tetragonal Mg2Rh5GaB2 (space group P4/mbm), C incorporated on the B sublattice, 1 in 8 by DFT (r2SCAN) => near-Fermi-level density of states (DOS, window half-width ≈ 0.4 eV) 0.252 states/eV per atom
monoclinic Hf2PtS2Te3Se (space group Cm) by r2SCAN+D3(BJ) => density ρ 7.434 g/cm³, ⟨d_NN⟩ 2.576 Å, a 14.46 Å, unit cell dimension b 3.778 Å, lattice constant c 9.480 Å, cell angle beta (conventional cell) 111.6 degrees
Zn3SSe2 (space group Cm), neutral Se vacancy (site 4 of 4), 36-atom cell by r2SCAN+D3(BJ) => calculated maximum gap around the Fermi energy 2.217 eV, calculated electronic gap between occupied and empty levels 2.217 eV
tetragonal Pt3PdNi4 (110) (space group P4mm), 9.5 Å film by optB88-vdW => magnetic moment 0.51 μ_B/atom
Mg6In2N (space group Fm-3m), (111) surface, 5.1 Å film by DFT (LDA) => WF 4.19 eV
Pd2AgSb, (110)-oriented film, about 9 Å thick (on the ordered crystal's own axes), with Cu for the outermost Ag by BLYP (remark: doubtful) => near-Fermi-level density of states (DOS, window half-width ≈ 0.2 eV) 0.502 states/eV per atom
cooperite (platinum(II) sulfide), Rh incorporated on the Pt sublattice, 1 in 16 by HISS => calculated maximum gap around the Fermi energy 2.081 eV, calculated electronic gap between occupied and empty levels 2.081 eV, total magnetization of the cell 1 μ_B, largest atomic spin magnetic moment 0.773 μ_B; vs experiment: undoped PtS (P42/mmc): band gap 0.64 eV (thermal gap)
tetragonal Nb3Au2 (space group I4/mmm), vanadium incorporated on the Nb sublattice (next to 2 Au and 12 Nb), 1 in 15 by DFT (r2SCAN) => near-Fermi-level density of states (DOS, window half-width ≈ 0.4 eV) 0.637 states/eV per atom
monoclinic Gd2ZnO4 (space group C2/m), Ag incorporated on the Zn sublattice, 1 in 4 by SOGGA11 => calculated maximum gap around the Fermi energy 2.997 eV, calculated electronic gap between occupied and empty levels 0.056 eV
tetragonal SrCo2Sb2 (100) (space group I4/mmm), 8.6 Å film by DFT-PBEsol => near-Fermi-level density of states (DOS, window half-width ≈ 0.2 eV) 1.003 states/eV per atom, spin polarisation in the vicinity of the Fermi level -36.03 %, largest atomic spin magnetic moment 0.898 μ_B
tetragonal HfMoO4 (space group I41/amd) by r2SCAN+rVV10 => largest atomic spin magnetic moment 1.438 μ_B
Li2SrSnSe4 (space group I-42m), (100) surface, 10.5 Å film by DFT-PBEsol => electron affinity 4.27 eV